r2SCAN+rVV10 gives Bi₆ThTcO₈(NO₃)₈ [#8] (remark: the magnetic order is undecided) a largest atomic moment of 3.48 μB, a magnetisation of 0.09 T and a lead of parallel spins over the best other order of 0.0 meV per magnetic atom.